{"formula": "iridium", "sg": "#225", "case": "free-standing 1.78 nm thick (111) film, 8 atomic layers thick, top surface covered by an ordered nitrogen overlayer at 7.8 atoms nm⁻², T = 300 K, current ∥ [1-21]", "xc": "RPBE on rescaled r2SCAN geometries", "remark": "not checked against measurements", "ballistic conductance normalised to width [G₀/nm]": 33.6, "ballistic Landauer conductance per cross-sectional area G/A [×10¹⁵ S/m²]": 1.45, "ballistic conductance per area normalized to the bulk value": 0.734, "ratio of electrical conductivity to that of the bulk for a common constant relaxation time": 0.546, "G_bal/G_bal,clean along the same crystal direction": 0.885}
{"formula": "CrB-type ZrAl", "sg": "Cmcm", "case": "r2SCAN structure, axes a < c < b", "xc": "LAK + Boltzmann transport with a constant mean free path", "remark": "the same calculation in r2SCAN missed its lab check; so anisotropic that a polycrystal's value can lie far from the mean", "Hall carrier density at 295 K from the absolute value of the average Hall coefficient [×10²² cm⁻³]": 1.29, "Hall mobility per nm of mean free path at 295 K [cm2/V·s]": 3.71}
{"formula": "Pt(111) with 3.7×10¹⁴ F/cm² on its terrace", "case": "etch step *PtF3 + *F → PtF4(g) (the Pt is an adatom, and takes F from the terrace), 1.07 nm² supercell", "xc": "r2SCAN+rVV10", "remark": "not checked against measurements; its electronic state is in doubt", "barrier height [eV]": 0.65, "reverse activation energy from the adsorbed products [eV]": 0.65}
{"formula": "a regular O atom near the interface of amorphous Al2O3 on amorphous In3GaZn2O8", "case": "0.4 Å into the amorphous Al2O3 from interface 1, total charge +1, reaction: O-H → H on another O, sought towards the channel's middle", "xc": "HSE06 hybrid DFT", "remark": "one path at one site in one model; may include a change elsewhere in the stack; not checked against measurements", "E_a,fwd [eV]": 0.04, "reverse energy barrier [eV]": 1.04, "reaction energy [eV]": -1.00}
{"formula": "single magnesium solute atom on a substitutional site 4.6 Å below the (110) surface of tantalum", "xc": "BEEF-vdW on rescaled rev-vdW-DF2 geometries", "remark": "the same calculation in rev-vdW-DF2 missed its lab check on pure metals", "substitutional energy of Mg at the Ta site (μ_Mg and μ_Ta from the pure solids) [eV]": 1.07}
{"formula": "amorphous InGaZnO4 with a low mass density of 5.53 g cm⁻³", "case": "O atom (bonded to 3 In and 1 Zn; 2.95 Å from the defect) at interstitial H (charge +1; as a hydroxyl; nearest metals Zn at 2.5 Å, Ga at 2.7 Å, In at 2.8 Å, Zn at 2.9 Å and Zn at 3.0 Å)", "xc": "r2SCAN meta-GGA", "remark": "such values missed their lab check; a learned potential made the glass", "nuclear quadrupole coupling constant C_Q of ¹⁷O [MHz]": -2.72, "quadrupole asymmetry parameter η": 0.67}
{"formula": "gas-phase EI fragmentation pathway Ru(CO)2(NH3) + e⁻ → [Ru(CO)2]⁺ + NH3 + 2e⁻", "xc": "CCSD(T)//ωB97X-D3(BJ)", "remark": "not checked against measurements", "thermochemical reaction threshold ΔE(0 K) [eV]": 9.12}
{"formula": "CH3CH2C on Ni-terminated delta-Ni2Si(100) (axes b < a < c)", "xc": "r2SCAN+rVV10//rev-vdW-DF2", "remark": "the same calculation in rev-vdW-DF2 missed its lab check", "E_f (vs. CH4(g), H2(g)) [eV]": 2.62}
{"formula": "a-In–Ga–Zn–O with cation ratio In:Ga:Zn = 1:3:6", "case": "O atom (bonded to 2 In and 2 Zn; 3.08 Å from the defect) at an O vacancy (charge +2; the missing O was bonded to 2 In, 1 Ga and 1 Zn; nearest metals In at 2.0 Å, Zn at 2.2 Å, Ga at 2.3 Å, In at 2.7 Å and Zn at 3.3 Å)", "xc": "r2SCAN meta-GGA", "remark": "such values missed their lab check; a learned potential made the glass; includes a lasting rearrangement of the glass", "nuclear quadrupole coupling constant C_Q of ¹⁷O [MHz]": -1.40, "quadrupole asymmetry parameter η": 0.20}
{"formula": "fcc nickel", "case": "H_i migration, path: the lowest for long-range travel", "xc": "DFT (PBEsol)", "remark": "the same calculation in RPBE missed its lab check", "lowest eigenvalue of the saddle-point elastic dipole tensor relative to the orientation-averaged ground state (positive for lattice expansion) [eV]": -0.9, "middle eigenvalue of ΔP = P_saddle − ⟨P_ground state⟩, with ⟨ ⟩ the average over orientations (positive for lattice expansion) [eV]": 2.7, "largest principal value of the saddle-point elastic dipole tensor relative to the orientationally averaged ground-state dipole tensor (positive for lattice expansion) [eV]": 2.7}
{"formula": "the aqueous cleavage of the Ti-O bond of Ti(OH)3-OTi(OH)3 (a cluster model of TiO2) by HF2⁻ with NH4⁺", "case": "3 further explicit waters, etchant at 1 mol/L, its parts already together, a path on which the metal first binds the new group", "xc": "ωB97M-V/SMD//B3LYP-D4", "remark": "this method missed its lab check; includes the metal's uptake of water; the metal may hold too few waters; forms with a further bridge, which can be much lower, were left out", "Gibbs free energy of the reactant complex relative to the separated reactants at 25 °C [kJ mol⁻¹]": 19.3, "ΔG‡(TS1) vs. separated reactants (Ti–F formation, 25 °C) [kJ mol⁻¹]": 28.0, "G(first intermediate) − G(separated reactants) at 25 °C (intermediate with the bond intact and a new non-water group on the metal) [kJ mol⁻¹]": -17.6, "ΔG of TS2 vs. separated reactants (Ti–F formation, 25 °C) [kJ mol⁻¹]": -8.6, "ΔG(separated reactants → Int2) at 25 °C, with the bond still intact and a new ligand other than water on the metal [kJ mol⁻¹]": -55.5, "G_rel of the 3rd TS (Ti-O bond-breaking step, T = 25 °C, zero at isolated reactants) [kJ mol⁻¹]": -2.3}
{"formula": "a-Ta2O5 slab with 4.7 surface OH per nm²", "case": "reaction [C6H6N]* + Ru(tmm)(CO)3 → [C6H6N]Ru(tmm)(CO)2* + CO (Ru(tmm)(CO)3 = tricarbonyl(trimethylenemethane)ruthenium) at a full inhibitor layer of aniline (bound by aniline + OH* → C6H6N* + H2O; 3.9 per nm²), less one molecule per cell,, surface cell area 1.27 nm²", "xc": "HSE06-D3(BJ)//r2SCAN+rVV10", "remark": "not checked against measurements; from a constrained structure, not a true saddle; one patch of a glass that a learned potential made; the slab has a lower form", "E_TS relative to the separated reactants [eV]": 1.78, "activation energy E_a referenced to the adsorbed state [eV]": 2.43}